Simulation summary

DFT-PBEsol run on Sn2GeSi(11-20) surface (space group No. 160), 6.4 Å layer with hydrogen surface passivation finished: surface formation energy with respect to the bulk and H2 molecules = 0.190 J m-2
DFT-PBE run on gray tin (tin), (001) face, 6.6 Å layer with hydrogen surface passivation finished: surface formation energy with respect to the bulk and H2 molecules = 0.635 J m-2